Computed values

Compound, Symmetry, Case, Theory, Remark, Density of states within about 0.2 eV of the Fermi energy [states/eV per atom]
NbSi4W, -, "(001) thin film, about 12 Å thick, with arsenic in place of the outermost silicon", WC, -, 0.451
CHfN2Zr2(10-10) surface, "P-3m1, no. 164", 8.4 Å thin film, DFT-r2SCAN, -, 0.338
AgAl2Pd(110) surface, "Fm-3m, no. 225", 11.1 Å thin film, DFT-r2SCAN, -, 0.267
platinum diantimonide (PtSb2), "P-3m1, no. 164", "(10-10) face, 3.5 Å thin film", DFT-PBE, -, 1.015
HfS2Se2Ti, "Pm, no. 6", -, DFT (LDA), doubtful, 0.155
η-AuSn4(110) surface, "Ccce, no. 68", 8.7 Å thin film, DFT-PBE, doubtful, 0.478
Ge2SiC, P3m1, -, DFT-PBE, -, 0.201
ScHfCu2, P4/mmm, "(110) surface, 6.8 Å film", DFT-PBEsol, -, 1.171
H4HfZr(010) surface, "C2/m, no. 12", 7.0 Å thin film, r2SCAN+rVV10, -, 0.329
CN2Ta2V(010) surface, "Amm2, no. 38", 18.1 Å thin film, DFT-PBE, -, 0.506
Al6TiW(010) surface, "C2/m, no. 12", 9.5 Å thin film, DFT-PBE, -, 0.529
beta-tin(100) surface, -, 11.6 Å thin film, WC, -, 0.543